Within HSE12, a (100) slab of Sn$_{4}$GeTe$_{5}$ (space group #79) (thickness t = 9.8 Å) is found to have a theoretical E$_{gap}$ of 1.21 eV.
Within PBEsol, Sc$_{4}$S$_{5}$Se (space group #12) is found to have a theoretical E$_{gap}$ of 0.00 eV.
Within BEEF-vdW, a (110) slab of MgAgCl$_{3}$ (space group #11) (thickness t = 13.1 Å) is found to have a theoretical E$_{gap}$ of 2.86 eV.
Within r2SCAN, Sc$_{4}$C$_{2}$F (space group #166) is found to have a theoretical E$_{gap}$ of 0.00 eV.
Within optB86b-vdW, Y$_{2}$Pd$_{6}$Sb$_{3}$ (space group #189) is found to have a theoretical E$_{gap}$ of 0.00 eV.
TiSiO$_{4}$ (space group #113) was studied in HSE12, where its theoretical E$_{gap}$ equals 3.94 eV.
SrCO$_{3}$ (space group #40) was studied in TM, where its theoretical E$_{gap}$ equals 4.45 eV.
Experiment gives InGaP2 (phase not stated) a band gap of 1.83 eV (p-type). A (110) slab of InGaP$_{2}$ (space group #26) (thickness t = 10.3 Å) was studied in BLYP+D3(BJ), where its theoretical E$_{gap}$ equals 1.40 eV.
Within r2SCAN+rVV10, a (110) slab of MgNi$_{2}$Ga (space group #123) (thickness t = 8.3 Å) is found to have a theoretical E$_{gap}$ of 0.00 eV.
Pd$_{2}$ZnIn (space group #225) was studied in PBEsol, where its theoretical E$_{gap}$ equals 0.00 eV.
Within HISS+SOC, a slab model of the (001) surface of Nb$_{8}$Pd (roughly 14 Å in thickness, a {110} face of the cubic parent, outermost niobium substituted with tantalum) is found to have a theoretical E$_{gap}$ of 0.00 eV.
Within HSE06, the (010) surface of Sc6Zn5Si (space group Cmmm) (7.0 Å film) is found to have a theoretical E$_{gap}$ of 0.00 eV.
Within r2SCAN, Ti8Co7Ir (space group I4/mmm) is found to have a theoretical E$_{gap}$ of 0.00 eV.
The (010) surface of CdHg2Se3 (space group Cc) (13.0 Å film) was studied in HSE06, where its theoretical E$_{gap}$ equals 1.18 eV.
A (10$\bar{1}$1) slab of ZrGe$_{2}$O$_{6}$ (space group #162) (thickness t = 12.4 Å) was studied in HSE06, where its theoretical E$_{gap}$ equals 5.02 eV.
A (110) film of TiRhAs (about 8 Å thick (on the ordered crystal's own axes)) was studied in HSE03, where its theoretical E$_{gap}$ equals 0.44 eV.
The (110) surface of LaAgCu (space group C2/m) (7.7 Å film) was studied in r2SCAN, where its theoretical E$_{gap}$ equals 0.00 eV.
A (100) slab of La$_{2}$Al$_{2}$Ge (space group #63) (thickness t = 4.1 Å) was studied in PBEsol, where its theoretical E$_{gap}$ equals 0.00 eV.
Within PBEsol, CsAgBr$_{3}$ (space group #139) is found to have a theoretical E$_{gap}$ of 0.00 eV.
Within r2SCAN, the (010) surface of YNbIr2Sb2 (space group Pmn21) (9.0 Å film) (remark: doubtful: the gap is so narrow that the bands may be crossed or inverted) is found to have a theoretical E$_{gap}$ of 0.10 eV.
Within HISS, ZrPd$_{2}$O$_{6}$ (space group #162) is found to have a theoretical E$_{gap}$ of 3.73 eV.
Within PBEsol, a (110) slab of NbMoCr$_{2}$C$_{2}$ (space group #99) (thickness t = 4.3 Å) is found to have a theoretical E$_{gap}$ of 0.00 eV.
Within HISS, a (100) slab of CaAuInGa (space group #12) (thickness t = 5.2 Å) is found to have a theoretical E$_{gap}$ of 0.00 eV.
Within HSE12, CoRuCu$_{10}$ (space group #8) is found to have a theoretical E$_{gap}$ of 0.00 eV.